Simulation summary

Q: What does rev-vdW-DF2//r2SCAN+rVV10 give for the reaction MoCp2H2 → MoH(C5H5)2* + H* (MoCp2H2 = bis(cyclopentadienyl)dihydridomolybdenum) at a full inhibitor layer of butanethiol (bound by BuSH → C4H9S* + ½ H2; 5.9 per nm²), less one molecule per cell, on bare Mo(110) surface (1.54 nm² cell) (remark: not checked against measurements; the inhibitors move aside, over an unknown barrier)?
A: The reaction energy to the adsorbed products, relative to the separated reactants is 0.15 eV.

Task: estimate the rev-vdW-DF2//r2SCAN+rVV10 result for the reaction [C2H3O2]* + MoO2Cl2 → Cl* + [C2H3O2]MoO2Cl* at a full inhibitor layer of acetic acid (bound by AcOH + OH* → C2H3O2* + H2O; 3.9 per nm²), less one molecule per cell, on OH-terminated amorphous Ta2O5 (4.7 OH nm⁻²) (1.27 nm² cell) (remark: not checked against measurements; in the adsorbed product the ligand only bridges to the surface; one patch of a glass that a learned potential made; the slab has a lower form).
Answer: reaction energy to the adsorbed products, relative to the separated reactants -0.99 eV